Calculated properties

Crystal	Space group	Functional	Formation energy [eV per atom]
Nd3TaO7	Cmcm	DFT-r2SCAN	-3.6
NaTbSi2O6	P-1	DFT-HSE06	-3.0
V5CAs3	P6_3/mcm	DFT-r2SCAN	-0.5
Be8GeSi7As4P12	P1	DFT-HSE06	-0.4